amorphous In-Zn mixed oxide with a molar In-to-Zn ratio of 1:3, Zn atom (bonded to 4 O; 3.91 Å from the defect) at interstitial H (charge +1; as a hydroxyl; nearest metals Zn at 2.3 Å, Zn at 2.4 Å, In at 2.7 Å, Zn at 2.9 Å and Zn at 3.2 Å) by HSE06 on r2SCAN geometries (remark: such values missed their lab check; a learned potential made the glass; includes a lasting rearrangement of the glass) => ⁶⁷Zn quadrupole coupling C_Q (eQV_zz/h) 17.3 MHz
amorphous In-Zn mixed oxide with a molar In-to-Zn ratio of 1:2, Zn atom (bonded to 4 O; 2.87 Å from the defect) at interstitial H (charge +1; as a hydroxyl; nearest metals Zn at 2.2 Å, In at 2.5 Å, In at 2.7 Å, Zn at 2.8 Å and Zn at 2.9 Å) by HSE06 on r2SCAN geometries (remark: such values missed their lab check; a learned potential made the glass) => ⁶⁷Zn quadrupole coupling C_Q (eQV_zz/h) 21.8 MHz